DFT results

Q: What does DFT-HSE06 give for a (001) slab of MnCo₈ (space group I4/mmm) (3.5 Å thick)?
A: The computed band gap is 0.00 eV.